Within binary-encounter-Bethe (BEB) theory on Hartree-Fock orbitals with an ωB97M-V threshold, gaseous BBr2I (name: dibromoiodoborane) (remark: not checked against measurements) is found to have a σ_max (total electron-impact ionization) of 14.2 Å² and an electron energy at the ionization cross section maximum of 60 eV.